r2SCAN, of the electrons alone, at long wavelengths predicts that vaterite calcium carbonate (Ama2 model) has an optical index n of 1.626 and a birefringence of 0.185. In experiments on CaCO3 (R-3c), the refractive index is 1.59 (293 K, average value). In experiments on CaCO3 (calcite, R-3c), the size of the birefringence is 0.17 (visible).

r2SCAN, of the electrons alone, at long wavelengths gives TlAlO2 in R32 an optical index n of 2.216 and a birefringence of 0.068.

r2SCAN, of the electrons alone predicts that cubic CsSnCl3 in Pm-3m has an optical index n of 2.214 and a birefringence of 0.000.

r2SCAN, of the electrons alone, at long wavelengths gives palmierite-type potassium strontium sulfate an optical index n of 1.576 and a birefringence of 0.022. Experimentally, it has a refractive index of 1.569 (kalistrontite, at 589 nm).

r2SCAN, of the electrons alone predicts that AgYTe2 in P-42_1m has an optical index n of 3.094 and a birefringence of 0.146.

r2SCAN, of the electrons alone, at long wavelengths gives Hf2Cl7 in C2 an optical index n of 1.939 and a birefringence of 0.705.

r2SCAN, of the electrons alone, at long wavelengths gives NaBaH3 in R-3c an optical index n of 1.973 and a birefringence of 0.026.

r2SCAN, of the electrons alone, at long wavelengths gives lanthanum oxybromide in P4/nmm an optical index n of 2.074 and a birefringence of 0.075. When LaOBr (tetragonal, P4/nmm) is measured, the refractive index is 2 (Tb- or Tm-doped phosphor).

r2SCAN, of the electrons alone, at long wavelengths predicts that LuSbO4 in C2/c has an optical index n of 2.041 and a birefringence of 0.089.

PBEsol, of the electrons alone, at long wavelengths gives lithium hexafluoroaluminate in R-3 an optical index n of 1.414 and a birefringence of 0.019. Experimentally, Li3AlF6 (Pna21) has a refractive index of 1.3714.

r2SCAN, of the electrons alone, at long wavelengths gives thallium bismuth sulfide in P6_3/mmc an optical index n of 3.496 and a birefringence of 0.038.

r2SCAN, of the electrons alone, at long wavelengths predicts that Tl3ScF6 in R-3 has an optical index n of 1.772 and a birefringence of 0.072.